PET-MAD (a learned potential, unrelaxed) predicts that a-Ti0.33Si0.67/Si contact sample #1 with Si-site Se in the film (site #12, neighbors 4 × Ti, 4 × Si) has a segregation energy with respect to a bulk site of -1.01 eV.
r2SCAN (VASP, relaxed, spin orbit: False) predicts that In_Si at the a-Ti0.50Si0.50/Si contact (plane 2, site 3, 4 Si neighbours, sample 21) has a segregation energy with respect to a bulk site of -0.572 eV, a ΔSBH for electrons of 0.289 eV and a ΔV on dopant incorporation of 6.27 Å³.
HSE06 + SOC gives B for Ge in plane 4 (site 3, with 3 Ge and 1 Si as neighbours) at a contact of amorphous Ti0.50(Si,Ge)0.50 on Si0.5Ge0.5, sample 3 a segregation energy with respect to a bulk site of -0.487 eV and a ΔSBH for electrons of 0.707 eV.
HSE06 (VASP, unrelaxed) predicts that P for Si in plane 1 (site 3, with 4 Ti and 2 Si as neighbours) at a contact of amorphous Ti0.50Si0.50 on Si, sample 7 has a segregation energy with respect to a bulk site of -1.21 eV and a ΔSBH for electrons of -0.127 eV.
r2SCAN (our DFT code, unrelaxed, spin orbit: False) gives substitutional Sb on Si site 1 (2 Ge and 2 Si neighbors) in layer 5 of the a-Ti0.50(Si,Ge)0.50/Si0.5Ge0.5 interface (sample 2) a segregation energy with respect to a bulk site of -0.196 eV and a ΔSBH for electrons of -0.642 eV.
HSE06 (VASP, unrelaxed) gives Ga_Ge at the a-Ti0.33(Si,Ge)0.67/Si0.5Ge0.5 interface (layer 1, site 1, neighbors: 1 Ti + 2 Ge + 2 Si, sample 4) a segregation energy with respect to a bulk site of -1.03 eV and a ΔSBH for electrons of 0.162 eV.